Computed values

Within r²SCAN+rVV10, the etch step (*O)2Si(OH)2 + H2O(g) → (*O)Si(OH)3 + *OH (H2O breaking the Si-O back bond, with a neighbouring group of the surface as the proton's relay; once the site has reacted with 1 H2O) on amorphous SiO2 slab terminated with OH at an areal density of 4.1 nm⁻² (reacting Si initially has O nearest neighbors at 1.61, 1.63, 1.63 and 1.63 Å and loses its bond to the one at 1.63 Å, 1.45 nm² cell) (remark: this method missed its lab check on barriers; one patch of a glass that a learned potential made; one site of one small amorphous model; the surface is metastable, as it has a lower form) is found to have a forward barrier from the adsorbed state of 1.87 eV, a ΔETS vs. isolated reactants of 1.10 eV and a reverse barrier height of 1.44 eV. The reaction Si-H* + HfCp(OMe)3 → Si-Hf(C5H5)(OMe)2* + MeOH (HfCp(OMe)3 = (cyclopentadienyl)trimethoxohafnium) on Si(100) (2×1) reconstructed surface with every dimer atom capped by one H (1.18 nm² supercell) was studied in rev-vdW-DF2//r²SCAN+rVV10 (remark: r2SCAN+rVV10 missed its lab check on barriers), where its activation energy Ea referenced to the adsorbed state equals 1.14 eV and its saddle-point energy relative to the isolated reactants equals 0.61 eV.